DFT results

Task: estimate the hybrid DFT (HSE06) result for a sheet of RhMn3Te8 (R-3m) (2 layers).
Answer: work function 5.1 eV